DFT results

formula; case; method; remark; ¹⁷O C_Q [MHz]
amorphous InGaZnO4 of low density (5.24 g/cm³); "O atom (bonded to 1 In, 1 Ga and 1 Zn; to 1 In and 2 Ga without the defect; 2.16 Å from the defect) at an O vacancy (charge +2; the missing O was bonded to 1 Ga and 3 Zn; nearest metals Zn at 1.8 Å, Ga at 2.0 Å, Zn at 2.8 Å, Zn at 2.8 Å and In at 3.5 Å)"; LAK on r²SCAN geometries; "such values missed their lab check; a learned potential made the glass; includes a lasting rearrangement of the glass"; 4.74